3R-YCuO2, (0001) in-plane biaxial strain of +0.8%; WC; energy relative to the unstrained cell 1.122 meV/atom; mean in-plane stress, positive in tension 1.473 GPa
LuSbI6 [C2], (001) in-plane biaxial strain of +2%; optB88-vdW; energy relative to the unstrained cell 3.051 meV/atom; mean in-plane stress, positive in tension 0.563 GPa